Calculated properties

DFT-HSE06 predicts that the point defect Co_i in m-hafnia (charge +3, spin 1, about Ci symmetry, nucleus: Hf with 7 O at 2.03 to 2.24 Å, 3.0 Å from the atom with the most spin, mean of 2 alike) (remark: hardly checked against measurements for such a metal; the isotropic part lacks core polarization) has a principal ¹⁷⁷Hf hyperfine value (smallest in size) of 6.15 MHz, a principal ¹⁷⁷Hf hyperfine value (middle in size) of 6.59 MHz and a principal ¹⁷⁷Hf hyperfine value (largest in size) of 8.10 MHz.
DFT-r2SCAN predicts that an additional aluminum atom in the amorphous Na2Si2O5 matrix (q = +1, ensemble mean over amorphous models, lowest-energy site in each) (remark: a learned potential made the glass; charge or spin leaves the guest in some cells) has a Bader charge of Al of 2.56 e and a net spin moment of 0 μB.
HSE06 on r2SCAN geometries gives an In atom (bonded to 6 O at 2.13 to 2.42 Å) in amorphous indium-gallium oxide (1:1 In:Ga) (no defects, quench #3) (remark: such values missed their lab check, which had only other elements; a learned potential made the glass) a quadrupole coupling C_Q of ¹¹⁵In of 158 MHz.
PBEsol ΔSCF on r2SCAN+rVV10 geometries gives an N atom (bonded to 2 C and Ti, and to Mo of the surface; one of 3 alike) of intact adsorbed Ti(NMe2)4 on pristine Mo(110) (θ = 0.89 nm⁻²) (remark: its lab check passed, but had no case like this) a core-level N 1s binding energy (from the Fermi level, calibrated to one measured line) of 398.79 eV.
LAK with a full core hole on r2SCAN geometries predicts that an O atom (neighbours In at 2.17 Å (which has 6 O), In at 2.23 Å (6 O), In at 2.23 Å (6 O), In at 2.28 Å (5 O)) in amorphous In-Ga-Zn oxide (In:Ga:Zn = 10:1:1) (defect-free, quenched sample 1, 1 eV broadening, energy scale calibrated to ZnO's measured peak) (remark: such values missed their lab check; a learned potential made the glass) has an onset of the O K-edge absorption (where the cross-section reaches 0.25 Mb) of 531.26 eV, a centroid of the O K-edge absorption (over 528 to 548 eV) of 537.92 eV, a peak energy of the O K-edge absorption (1st of 2 peaks) of 533.7 eV and a peak energy of the O K-edge absorption (2nd of 2 peaks) of 538.4 eV.
ωB97M(2)//PBE0-D3(BJ) predicts that the gas-phase reaction Ir(EtCp)(chd) + H2 → IrH(chd) + EtCpH (chd: 1,3-cyclohexadiene) (remark: not checked against measurements) has a reaction enthalpy at 298 K of 280.4 kJ/mol.
ωB97M-V/SMD//B3LYP-D4 gives the aqueous reaction CH3C(O)OOH + H14OSi9 (SMILES O[Si]12[SiH2][SiH]3[SiH2][SiH]([SiH2][SiH]1[SiH2]3)[SiH2]2) → CH3COOH + H14O2Si9 (SMILES O[Si]12O[SiH]3[SiH2][SiH]([SiH2][SiH]([SiH2]3)[SiH2]1)[SiH2]2) (purely implicit solvation in pure water, undissociated molecules at 1 M) (remark: checked against only a few measurements) a Gibbs energy of reaction at 25 °C of -509.8 kJ/mol and an electronic energy of reaction of -517.5 kJ/mol.
DFT-r2SCAN gives the point defect P_N in α-silicon nitride (P31c) (6c site, 3-fold coordinated by silicon, average site–Si distance 1.73 Å) a unpaired electrons (charge +2) of 0.0, a unpaired electrons (charge +1) of 1, a unpaired electrons (charge 0) of 0.0, a unpaired electrons (charge -2) of 0.0 and a local moment on the P atom (charge +1, in its PAW sphere) of 0.34 μB.